| Formula | Space group | Functional | V/N [Å3/atom] |
|---|---|---|---|
| Zr₂Pb | P6₃/mmc, no. 194 | DFT-r2SCAN | 22.9 |
| Ba₁₀V₆O₂₅ | P6̄, no. 174 | r2SCAN+rVV10 | 18.0 |
| KInH₄ | Pnma, no. 62 | DFT-r2SCAN | 16.9 |
| Mg₇FeO₈ | Fm3̄m, no. 225 | r2SCAN+U | 9.4 |